First-principles data

amorphous InGaZnO4 (cooled at 3 K/ps), Ga atom (neighbours O at 1.88, 1.89, 1.92, 1.98 and 2.08 Å; nearest metal Zn at 2.87 Å), defect-free, quenched sample 1
functional: r2SCAN
remark: not checked against measurements; a learned potential made the glass
initial-state gallium 1s core-electron binding energy minus its mean value in the film without defects: 0.04 eV